Computed values

According to revPBE+D3(BJ), CaTl₂Si₂ [P4mm] (ε_biax = +1% in the (110) plane) has an E_strain of 1.247 meV/atom and a ⟨σ∥⟩ (tension positive) of 0.649 GPa. According to GGA-PBE, cubic spinel ZnIn₂O₄ (+1% biaxial (001) strain at constant perpendicular cell length) has an E_strain of 2.117 meV/atom and a ⟨σ∥⟩ (tension positive) of 2.850 GPa. According to GGA-PBE, GeSi2O6 [C2] (-2% biaxial strain in the (001) plane) has an E_strain of 3.251 meV/atom and a ⟨σ∥⟩ (tension positive) of -1.620 GPa. According to PET-MAD-S 1.6 (machine-learned potential), HfMo₅CN₅ [P3m1] (ε_biax = -1.5% in the (0001) plane) has an E_strain of 6.851 meV/atom and a ⟨σ∥⟩ (tension positive) of -7.220 GPa.